gas-phase reaction CaBr2 → CaBr + Br / CCSD(T)//PBE0-D3(BJ) (remark: not checked against measurements) / bond dissociation enthalpy at 298 K: 422.3 kJ/mol
gas-phase reaction NbEtF4 → NbF4 + Et / ωB97M(2)//PBE0-D3(BJ) (remark: not checked against measurements) / bond dissociation enthalpy at 298 K: 221.9 kJ/mol
gas-phase reaction InHMe2 → InHMe + Me / r²SCAN-D4//PBE0-D3(BJ) (remark: not checked against measurements) / bond dissociation enthalpy at 298 K: 241.5 kJ/mol
gas-phase reaction Zr(CH2Ph)(NMe2)3 → Zr(NMe2)3 + CH2Ph / PBE0-D3(BJ) (remark: not checked against measurements) / bond dissociation enthalpy at 298 K: 267.3 kJ/mol / reaction entropy at 298 K and 1 bar: 190 J/(mol K)
gas-phase reaction AlCl2(OMe) → AlCl2 + OMe / CCSD(T)//PBE0-D3(BJ) (remark: not checked against measurements) / bond dissociation enthalpy at 298 K: 476.7 kJ/mol
gas-phase reaction WCl(NH2)5 → WCl(NH2)4 + NH2 / ωB97M(2)//PBE0-D3(BJ) (remark: not checked against measurements) / bond dissociation enthalpy at 298 K: 207.9 kJ/mol
gas-phase reaction Pd(dmamp)2 → Pd(dmamp) + dmamp, dmamp: 1-dimethylamino-2-methyl-2-propoxo / ωB97M-V//PBE0-D3(BJ) (remark: not checked against measurements) / bond dissociation enthalpy at 298 K: 399.2 kJ/mol / Gibbs energy of reaction at 298 K and 1 bar: 322 kJ/mol / Gibbs energy of reaction at 500 K and 1 bar: 269 kJ/mol / Gibbs energy of reaction at 700 K and 1 bar: 217 kJ/mol
the gas-phase reaction W(OtBu)5 → W(OtBu)4 + OtBu / PBE0-D3(BJ) (remark: not checked against measurements) / bond dissociation enthalpy at 298 K: 280.2 kJ/mol / reaction entropy at 298 K and 1 bar: 228 J/(mol K)